At the r2SCAN+rVV10 level, the reaction Mo(cht)(CO)3 → Mo(cht)(CO)2* + CO (Mo(cht)(CO)3 = tricarbonyl(cycloheptatriene)molybdenum) at a full inhibitor layer of acetylacetone (enol) (bound by Hacac + OH* → C5H7O2* + H2O; 3.6 per nm²), less one molecule per cell, on non-crystalline Al₂O₃ with 7.2 surface OH groups per square nanometer (1.11 nm² of surface per supercell) (remark: not checked against measurements; a lower path may exist; an unconfirmed saddle; one patch of a glass that a learned potential made; the slab has a lower form) shows a transition-state energy (relative to the separated reactants) of 2.01 eV, an activation barrier (from the adsorbed state) of 2.74 eV and a shift of the transition-state energy by the inhibitor (inhibited less uninhibited surface, each at its best site) of 1.81 eV. At the r2SCAN level, a nearest-neighbor C_Si–C_Si pair in beta-Si₃N₄ (charge -4, C1 but nearly Cs symmetry, local vibrational mode: the 5th highest of 5 found about its light atoms, in a phonon gap) (remark: the structure may be metastable in r2SCAN; further local modes may be missing; may lie within the host's longitudinal optical band) shows a share of the mode's kinetic energy (on a nearby Si, the 3rd highest in share of 3 such) of 0.06.